rock salt GaN with Zn on 8.33% of the cation sites and Zr on 8.33% of the cation sites, stress-free, one quasi-random Ga40Zn4Zr4N48 cell; PBEsol (remark: the same calculation in HSE06 missed its lab check); computed energy band gap (counting any defect levels): 0.76 eV